DFT results

compound & symmetry & case & method & remark & result \\
\hline
aqueous conversion of [Ce(SO4)(OH)(H2O)7]⁺ (tricapped trigonal prismatic, singlet, ligand bound by 1 sulfuryl O) to [Ce(SO4)(OH)(H2O)6]⁺ (dodecahedral, singlet, ligand bound by 1 sulfuryl O) & - & balanced by liquid water; ligand, in any protonation state: sulfate & r2SCAN-D4/SMD//B3LYP-D4 with no outer waters & not checked against measurements & standard Gibbs free energy change at 25 °C -9.3 kJ/mol \\
YAG (Y3Al5O12) & Ia-3d & Sr on Y's site, with the pure elements as reservoirs & r2SCAN with HSE06 band edges & not checked against measurements & energy of defect formation with the Fermi level at the gap centre 3.17 eV; favored charge state for the Fermi level at the gap center -1 e \\
polar orthorhombic (Pca21) ZrO2 with N on 3.12% of the anion sites and compensating vacancies on 1.56% of the O sites & - & (001) film at 0% biaxial strain, Zr32O61N2 cell, uniform polarization reversal with the polar and spacer layers swapping roles & HSE06 on r2SCAN+rVV10 geometries & - & theoretical energy band gap (at the transition state) 4.39 eV \\
transfer of one hydrogen atom from CH$_{3}$CH(CH$_{3}$)OH* to the surface, leaving CH$_{3}$CH(CH$_{2}$)OH*, on Rh(111) initially covered with 1.9 EtCp groups/nm² & - & A = 1.57 nm² & rev-vdW-DF2 & this method missed its lab check on clean surfaces' barriers & activation barrier relative to the adsorbed reactant 0.78 eV \\
cubic boron monoarsenide & F-43m, cubic & iodine on the arsenic site & r2SCAN with HSE06 band edges & - & double donor level (2+/+) above E$_{v}$ 0.89 eV; double donor level (2+/+) below E$_{c}$ 0.94 eV; donor level (+/0) above E$_{v}$ 1.52 eV; donor level (+/0) below E$_{c}$ 0.30 eV \\
a single Co adatom on bare β-Si3N4(0001) & - & - & transition-state theory on HSE06//r2SCAN+rVV10 with r2SCAN+rVV10's prefactor & the same calculation in r2SCAN+rVV10 missed its lab check on barriers; the adatom is metastable, as it's lower once it enters or rearranges the surface; assumes that the spin changes freely along the path; the surface is metastable, as it has a lower form & single-path hopping rate in the most favorable direction at 25 °C 1.9e-06 s⁻¹; single-path hopping rate in the most favorable direction at 100 °C 0.0094 s⁻¹; single-path hopping rate in the most favorable direction at 250 °C 150 s⁻¹; single-path hopping rate in the most favorable direction at 400 °C 32000 s⁻¹ \\
reaction Cu(P(CH3)3)(Cp)* → Cu(Cp)* + P(CH3)3* on Al/Cu-terminated θ-CuAl2(101) & - & - & optB88-vdW//rev-vdW-DF2 & this method puts whole depositions too far uphill; a bond is so stretched that an adsorbate may be little more than its pieces & ΔE$_{rxn}$ (species adsorbed separately) -0.61 eV \\
the sublimation Cd2(C12H28NP2Se2)2(Me)2(s) → Cd2(C12H28NP2Se2)2(Me)2(g) (C12H28NP2Se2 has SMILES CC(C)P(=[Se])(N=P([Se-])(C(C)C)C(C)C)C(C)C) & - & molecular crystal, space group P-1, 1 formula unit per primitive cell & r2SCAN+rVV10//rev-vdW-DF2 & the same calculation in rev-vdW-DF2 missed its lab check on differences between like compounds & sublimation energy at 0 K without ZPE 247.3 kJ/mol; molar enthalpy of sublimation at T = 298 K 244.3 kJ/mol \\
a-GaZnO (Ga:Zn = 1:5) & - & Zn atom (bonded to 3 O; to 4 O without the defect; 2.28 Å from the defect) at an O vacancy with one H 2.8 Å away (charge -1; as H on metal; the missing O was bonded to 1 Ga and 2 Zn; the metals nearest to the vacant site are Zn at 1.5 Å, Ga at 1.6 Å, Zn at 1.9 Å, Zn at 3.2 Å and Zn at 3.5 Å) & r2SCAN & not checked against measurements; a learned potential made the glass; metals trap two of the electrons, and in HSE06 such forms are almost never as stable as charge +1; without the cell's charged background, about 0.2 eV higher per unit of positive charge; with the core hole its sign may differ & initial-state ΔBE(Zn 1s) vs. the Zn mean in the defect-free film 0.68 eV; initial-state Zn 1s core-level binding energy shift relative to the same atom in the defect-free structure 0.27 eV \\
Zn2SnO4 (P4122) with W on 12.5% of the Sn sites (1.5×10²¹ cm⁻³) & - & periodic array of neutral dopants, at the undoped r2SCAN lattice, no spin-orbit coupling & TASK on r2SCAN geometries & not checked against measurements & W d-band center (majority spin, in the conduction band) relative to the valence band maximum 3.93 eV; minimum energy of the spin-majority W d level in the CB, measured from the valence band maximum 3.73 eV; top of the spin-majority W d-derived band in the CB, measured from the VBM 4.04 eV; filling of the majority-spin tungsten d level in the conduction band 0.0 %; tungsten share of the majority-spin W d band in the conduction band 73 % \\
amorphous phase of In-Ga-Zn-O with 1:4:1 cation stoichiometry & - & In atom (bonded to 6 O; 3.72 Å from the defect) at interstitial H (charge -1; as H on metal; nearest metals In at 1.8 Å, In at 3.0 Å, Ga at 3.1 Å, Ga at 3.2 Å and Ga at 3.2 Å) & r2SCAN & such values missed their lab check, which had only other elements; a learned potential made the glass; usually not the lowest form at this charge; includes a lasting rearrangement of the glass & nuclear quadrupole interaction constant C_Q(¹¹⁵In) -135 MHz; η (EFG) 0.86 \\
hafnium(III) nitride & Fm-3m, cubic & freestanding 2.25 nm thick membrane with (100) surface orientation, made, 10-layer slab & RPBE on rescaled r2SCAN geometries & - & DOS at E$_{F}$ 0.312 states/(eV atom) \\
a-InZnO (In:Zn = 1:3) & - & O atom (bonded to 2 In and 2 Zn; 2.91 Å from the defect) at an O vacancy holding one H (charge -1; as H on metal; the missing O was bonded to 3 In and 1 Zn; nearest metals Zn at 1.8 Å, In at 1.9 Å, Zn at 2.0 Å, In at 2.8 Å and In at 3.7 Å) & LAK on r2SCAN geometries & such values missed their lab check; a learned potential made the glass; it may ionize in a larger cell; metals trap two of the electrons, and in HSE06 such forms are almost never as stable as charge +1; includes a lasting rearrangement of the glass; the sign means little, as η is near 1 & ¹⁷O quadrupole coupling C_Q (eQV_zz/h) 2.40 MHz \\
bare tetragonal SrTiO3(001), SrO-ended & - & ordered monolayer of the alcohol C12H26O (R-OH → RO* + H*, R = dodecyl, H* on a surface anion) & BEEF-vdW on rev-vdW-DF2 geometries & this kind of calculation missed its lab check & optimal packing density in terms of energy per molecule, comparing 3.3 and 4.95 3.30 molecules/nm² \\
β-Ga2O3 (C2/m) with Mn on 4.17% of the Ga sites (1.6×10²¹ cm⁻³) & - & periodic array of neutral dopants, site beside 6 O, at the undoped r2SCAN lattice, site symmetry m, no spin-orbit coupling & r2SCAN & not checked against measurements; another form is close in energy, and other methods may prefer it & theoretical E − E$_{VBM}$ of the second-lowest majority-spin impurity band in the gap, band average 1.81 eV; theoretical E − E$_{V}$ at the bottom of the second-lowest majority-spin in-gap impurity band 1.74 eV; theoretical top of the second-lowest in-gap impurity band (majority spin) vs. VBM 1.88 eV; occupation of the second-lowest majority-spin in-gap impurity band 100 %; fraction of the second-lowest majority-spin impurity band in the gap localized on Mn 60 %; site-projected weight on the neighbors of Mn (second in-gap impurity band from the bottom, majority spin) 32 % \\
bare α-Al2O3(1-102) & - & ordered monolayer of the sulfonic acid C6H6O3S (R-SO3H → RSO3* + H*, R = phenyl, H* on a surface anion), 4.11 molecules per nm², 2 per cell & r2SCAN+rVV10 on rev-vdW-DF2 geometries & this kind of calculation missed its lab check; such changes were mostly too negative & change in work function after coating, taken as the vacuum-level step with band bending neglected -1.86 eV \\
Si(111), with one CH3 on each top Si atom & - & surface Si atom (bonded to 3 Si, and to F of the adsorbate; 2.0 Å below the adsorbate-free surface's top heavy atom) beside reacted F2 (split into CH3F (with CH3 from the slab, with no bond to the surface) and F (on Si)), coverage 0.87 per nm² & r2SCAN on r2SCAN+rVV10 geometries & other products may be lower & atoms-in-molecules (AIM) charge on Si in the ground state 0.58 e; Q$_{Bader}$ of Si (final state, incl. core-hole charge) -0.36 e \\
amorphous InGaZnO4 with 6.9 OH per nm² & - & band of the bend of OH bonded to Ga and In (the highest in wavenumber of 3 such; one mode per cell) at the reacting site before the step O-H* + O-AlMe2* → (O)2AlMe* + CH4 (earlier: AlMe3 monomer binds at O-H and loses Me as CH4), 1.2 nm² cell & r2SCAN+rVV10 & not checked against measurements; one small patch, and a learned potential made the glass; noisy force constants & IR band intensity per simulation cell (electric field along the surface normal) 6.0 km/mol \\
zinc monoxide & - & copper on the zinc site adjacent to tin on the zinc site, charge +2, spin 1/2, about C1 symmetry, nucleus: Cu with 4 O at 1.89 to 2.30 Å, part of the defect and with the most spin & HSE06 & transition-metal guests' couplings missed their lab check; much of the isotropic part may be the PAW potential's error; the orbital term is left out, and may be large & smallest-magnitude principal value of the ⁶³Cu hyperfine tensor 25.3 MHz; ⁶³Cu hyperfine A-tensor eigenvalue with the second-largest absolute value 54.0 MHz; ⁶³Cu principal hyperfine coupling constant (largest in magnitude) -820 MHz; core-shell contribution to the ⁶³Cu isotropic HFCC -238 MHz \\
clean (-111) face of HfO$_{2}$ in the monoclinic phase & - & F atom (in F4W; bonded to W, and to Hf of the surface; F-W 2.25 Å, F-surface Hf 2.06 Å) of the adsorbed product of the step WF5* → WF4* + F* (earlier: WF6 dissociates at its bond to F), adsorbed at an areal density of 0.76/nm² & PBEsol ΔSCF on r2SCAN+rVV10 geometries & not checked against measurements; the product may have lower forms & F 1s XPS chemical shift referenced to the F atom bonded to W in the free WF$_{6}$ molecule -3.30 eV \\
the aqueous reaction NH2OH + SiH2(GeH3)2 → SiH(GeH3)2(ONH2) + H2 & - & undissociated molecules at 1 mol/L in pure water, no explicit solvent & PBE0-D3(BJ)/SMD//B3LYP-D4 & checked against only a few measurements & Gibbs free energy of reaction at 25 °C -28.1 kJ/mol \\
clean Si$_{0.5}$Ge$_{0.5}$(100)-p(2×2) with buckled dimers & - & C atom (in CH3; bonded to 3 H, and to Si of the surface) of reacted AlMe2Cl (split into CH3AlCl (on Ge and Si) and CH3 (on Si)), adsorbed at an areal density of 0.82/nm² & r2SCAN ΔSCF on r2SCAN+rVV10 geometries & not checked against measurements; one random arrangement of the alloy; other products may be lower & shift in C 1s binding energy from that of C bonded to 3 H and Al in gas-phase dimethylaluminum chloride (DMAC) -1.06 eV; initial-state term of the C 1s core-level shift versus C with 3 H and Al neighbours in AlMe2Cl vapour 0.95 eV; screening (final-state) component of the C 1s XPS shift relative to C bonded to 3 H and Al in free Me2AlCl molecules -2.01 eV \\
indium monophosphide & - & phosphorus on the indium site adjacent to tin on the indium site, most stable configuration of each charge state & HSE06 & the pair may not be bound & triple donor level (3+/2+) above E$_{v}$ 0.53 eV \\
vanadium(III) nitride & P-6m2, hexagonal & vacancy-assisted iron migration, replacing vanadium, with a vanadium-site vacancy as its partner & RPBE on r2SCAN geometries & not checked against measurements; activation energies built on it missed their lab check & migration barrier within the (001) plane 2.18 eV; upper bound on the 3D migration barrier 2.59 eV; highest transition-state energy among the impurity hops, referenced to the ground-state impurity–vacancy complex 1.83 eV \\